Calculated properties

According to r2SCAN, monoclinic La3AgO6 (P2/m) (using the La3CuO6 cell parameters) has a Debye temperature from elastic constants of 386.5 K.
According to SevenNet-l3i5 (machine-learned potential), tetragonal Pd5CuP (P4/mmm) (remark: without LO-TO splitting) has a highest phonon wavenumber at q = 0 (without LO–TO splitting) of 315 cm^-1.
At the PBEsol+SOC level, tetragonal UPd2Ga2 (I4/mmm) shows a computed band gap of 0.00 eV.
At the DD-r2SCANH level, monoclinic ordered GeSe0.75Te0.25 (Pm) (+0.8% axial strain in the [010] direction) shows a computed band gap of 0.99 eV.
According to PBEsol, rhombohedral AcCd2BiO6 (R3) has a formation energy per atom of -1.65 eV atom⁻¹.
According to r2SCAN, CuZrF6 (R-3) has an a of 5.254 angstrom, a lattice constant c of 14.05 angstrom, a calculated density of 3.986 g/cm^3 and a ⟨dNN⟩ of 2.005 angstrom.
At the HSE06 level, rhombohedral ordered W0.5Mo0.5O3 (R3m) (biaxially strained by -0.5% in the (0001) plane) shows a volume per atom of 13.9 A^3/atom.
At the MACE-MPA-0 (machine-learned potential) level, hexagonal PrPtPdIn (P6_3mc) shows a volume per atom of 22.0 A^3/atom.
At the PBEsol level, Mn2Pt5Co (P3m1) (+1.5% biaxial strain in the (0001) plane) shows an a of 2.774 angstrom, a lattice constant c of 17.25 angstrom, a calculated density of 16.54 g/cm^3, a ⟨dNN⟩ of 2.596 angstrom, a shortest center-to-vertex distance in the Co coordination polyhedron of 2.444 angstrom and a distance from Co to its farthest first-shell neighbor of 2.774 angstrom.
At the B1WC level, monoclinic AgCd2InSe4 (Cm) shows a computed band gap of 0.69 eV.
At the DD-RSH-CAM level, orthorhombic Cs2Ag2HfSe4 (C222) shows a computed band gap of 3.43 eV.
According to HSE06, cubic SrPt4Sn (F-43m) has a computed band gap of 0.00 eV.